First-principles data

compound & space group & case & experimental value & functional & remark & result \\
\hline
C1 Si3 & P-4m2, tetragonal & P at the Si position (next to 2 C), x_P = 4.17% & - & PBEsol & - & density of states within about 0.4 eV of the Fermi level 0.128 states/eV per atom \\
(11-20)-oriented anti-CdCl2-type Cs$_{2}$O surface & R-3m, rhombohedral & slab thickness = 6.2 Å & - & r2SCAN & doubtful & shortest distance between two atoms 2.558 Å \\
(11-20)-oriented wurtzite AlAs surface & P6$_{3}$mc, hexagonal & slab thickness = 6.0 Å & AlAs (F-43m): electron affinity 3.5 eV (300 K) & HSE06 & - & electron affinity 4.3 eV \\
Ba2BiTaO6 & C2/m & (010) surface, 6.0 Å film & - & PBEsol & - & surface energy 0.6 J/m2 \\
Pb4Te3S & Pm-3m & - & - & MACE-MPA-0 (machine-learned potential) & - & bulk modulus 39 GPa \\
Ca2 In1 & Pnma, orthorhombic & - & - & PBEsol & - & density of states within about 0.4 eV of the Fermi level 0.785 states/eV per atom \\
Al2 As1 Ga1 P2 & P3m1, trigonal & - & - & HSE06@PBE & - & calculated widest gap near the Fermi level 2.064 eV; calculated gap between filled and empty levels 2.064 eV \\
ordered Hf$_{0.5}$Zr$_{0.5}$N & P-6m2, hexagonal & - & - & PBE & - & volume 12 Å³/atom \\
AlBNSb & P3m1 & (11-20) surface, 3.4 Å film & - & PBEsol & - & ionization energy 4.9 eV \\
MgCdZnO3 & P-3m1 & Ga substituting for Cd, 12.5% Ga & - & PBE & - & lattice constant a 3.138 Å; lattice constant c 15.57 Å; mean distance from the doped site to its 6 nearest neighbours 2.099 Å; change in volume per atom -0.494 % \\
(11-20)-oriented ordered InP$_{0.5}$Sb$_{0.5}$ surface & R3m, rhombohedral & slab thickness = 6.7 Å & - & PET-OMat-S (machine-learned potential) & - & surface energy 0.4 J/m2 \\
TiSnPtSe6 & Cm & sheet, 2 layers & - & PBE & - & electron affinity 4.9 eV \\
Cd3 S3 Se1 Zn1 & Amm2, orthorhombic & - & - & Stillinger-Weber (force field) & - & transverse speed of sound in a polycrystal 2.824 km/s; elastic Debye temperature 322.2 K \\
1T-PtSe2 & P-3m1 & - & - & PBE & doubtful: the average over energy may be far from the value at the Fermi level itself, and can even change the other way & density of states within about 0.4 eV of the Fermi level 0.266 states/eV per atom \\
ordered Sn$_{0.1}$Si$_{0.9}$ & Cm, monoclinic & neutral Si monovacancy (site 6 of 9), 30-site supercell & - & PBE & doubtful: the moment doesn't fit the electron count, so bands are partly filled on this k-mesh & net spin moment of the cell 0.654 μB; largest spin moment on one atom 0.068 μB \\
(11-20)-oriented wurtzite CuCl surface & - & slab thickness = 3.7 Å & - & PBEsol & - & mean distance to the nearest neighbour 2.201 Å; distance between the film's outermost nuclei 2.166 Å; shortest distance between two atoms 2.201 Å \\
Bi3 Sb1 Te6 & Pm, monoclinic & 2D form, 2 layers thick & - & LDA & - & ionization energy 5.2 eV \\
Cr1 Hf1 N3 Ti1 & I4mm, tetragonal & - & - & PBEsol & - & density of states within about 0.2 eV of the Fermi level 0.362 states/eV per atom; spin polarisation near the Fermi level -6.09 %; largest spin moment on one atom 1.945 μB \\
(110)-oriented ordered Mg$_{0.5}$Zn$_{0.5}$O surface & P4/mmm, tetragonal & slab thickness = 8.6 Å & - & PBE & - & surface energy 0.7 J/m2 \\
trigonal BaSi2 & P-3m1 & (11-20) surface, 6.1 Å film & - & PBE & - & density of states within about 0.2 eV of the Fermi level 0.562 states/eV per atom \\
(100)-oriented Rh2O3(II)-type Al$_{2}$O$_{3}$ surface & - & slab thickness = 10.6 Å & - & PBE & - & mean distance to the nearest neighbour 1.849 Å; distance between the film's outermost nuclei 9.126 Å; shortest distance between two atoms 1.781 Å \\
(110)-oriented As1 Nb1 surface & I4$_{1}$md, tetragonal & slab thickness = 7.3 Å & - & SevenNet-0 (machine-learned potential) & - & surface energy 1.4 J/m2 \\
(0001)-oriented omega-Ti surface & - & slab thickness = 12.1 Å & Ti (P63/mmc): mean surface energy 1.7 J/m² & PBEsol & - & surface energy 2.0 J/m2 \\
Ni4 Zn1 Zr1 & F-43m, cubic & neutral Ni monovacancy, 24-site supercell & - & LDA & - & density of states within about 0.4 eV of the Fermi level 0.688 states/eV per atom \\
ordered In$_{0.5}$Ga$_{0.5}$Se & P2/m, monoclinic & - & - & LDA & - & calculated band gap 0.0 eV \\
ordered Hf$_{0.25}$Zr$_{0.75}$N & Pm-3m, cubic & neutral Zr monovacancy, 32-atom simulation cell, with respect to the elemental phases & - & PBEsol & - & formation energy 3.4 eV \\
ordered Sn$_{0.2}$Ge$_{0.2}$Si$_{0.6}$ & Cm, monoclinic & Sb at the Sn position (next to 4 Si), 1 out of 6 & - & PBEsol & - & lattice constant a 13.26 Å; lattice constant b 4.047 Å; lattice constant c 9.849 Å; mean distance from the doped site to its 4 nearest neighbours 2.602 Å; change in volume per atom -0.102 % \\
Ge1 Ni1 Pd1 Si1 & P2$_{1}$/m, monoclinic & - & - & r2SCAN & - & density of states within about 0.4 eV of the Fermi level 0.321 states/eV per atom \\
C1 Hf4 N5 Nb2 & P3m1, trigonal & - & - & PBEsol & - & lattice constant a 3.169 Å; lattice constant c 15.49 Å \\
(010)-oriented Hf1 Mo1 P2 surface & Imm2, orthorhombic & slab thickness = 6.8 Å & - & PBEsol & - & work function 4.7 eV \\
t-ZrO$_{2}$ & - & - & ZrO2 (baddeleyite, P21/c): formation enthalpy -1097.5 kJ/mol (298 K) & LDA & - & formation energy -3.8 eV/atom \\
antifluorite K$_{2}$S & - & - & - & r2SCAN & - & bulk modulus 20 GPa \\